First-principles data

| crystal | space group | method | result |
|---|---|---|---|
| Br2Lu2Pb | R-3m, rhombohedral | r2SCAN+rVV10 shifted to the HSE06 gap | long-wavelength limit of the optical refractive index n∞ 3.43; ε∞ 11.7; real part of the complex refractive index at 589 nm 2.11; long-wavelength Δn 0.896; optical anisotropy Δn (589 nm) 2.203; optical absorption edge at 1 μm⁻¹ (direct transitions only) 1.07 eV |
| CsXeF7 (cesium heptafluoroxenate) | P213, cubic | r2SCAN shifted to the HSE06 gap | optical absorption edge at 10 μm⁻¹ (direct transitions only) 4.90 eV; 589 nm absorption coefficient due to k-conserving transitions 0.00 per μm; ideal solar cell efficiency for a 0.5 μm thick absorber with direct absorption only 0.0 % |